At the DFT-PBEsol level, Pd4Ge [P-1, no. 2] shows a bulk modulus B0 of 186 GPa. According to DFT (r2SCAN), Y4Mg3In [Im-3m] has a bulk modulus B0 of 50 GPa. According to DFT (r2SCAN), MgAs2 [I4_122, no. 98] has a bulk modulus B0 of 43 GPa. According to r2SCAN+rVV10, Ca6Zn23 [Fm-3m] has a bulk modulus B0 of 66 GPa. At the r2SCAN+rVV10 level, Cs3TeF [Pm-3m, no. 221] shows a bulk modulus B0 of 20 GPa. At the DFT-PBEsol level, La3Ir2B2N3 [I4/mmm, no. 139] shows a bulk modulus B0 of 180 GPa. According to DFT (r2SCAN), CaHf4N6 [Cmcm, no. 63] has a bulk modulus B0 of 196 GPa. According to r2SCAN+rVV10, BaZn(SeO3)2 [P2_1/c, no. 14] has a bulk modulus B0 of 36 GPa. At the DFT (r2SCAN) level, Al31TaO48 [R3, no. 146] shows a bulk modulus B0 of 253 GPa. At the DFT (r2SCAN) level, Mn24Al5 [I-43m, no. 217] shows a bulk modulus B0 of 75 GPa. At the r2SCAN+rVV10 level, Ag3BiTe4 [R3m, no. 160] shows a bulk modulus B0 of 48 GPa. According to DFT (r2SCAN), Cu2SiO4 [I41/amd] has a bulk modulus B0 of 108 GPa. In the lab, SiO2 (P3221) shows a bulk modulus of 38 GPa (trigonal, polycrystal, 293 K). At the r2SCAN+U level, α-quartz SiO2 [P3221] shows a bulk modulus B0 of 38 GPa. According to DFT (r2SCAN), CaTa3S6 [P6_3/mcm, no. 193] has a bulk modulus B0 of 72 GPa. At the DFT (r2SCAN) level, La4B6O15 [C2/c, no. 15] shows a bulk modulus B0 of 158 GPa. At the DFT (r2SCAN) level, Mo3Si4 [I4/mmm] shows a bulk modulus B0 of 228 GPa.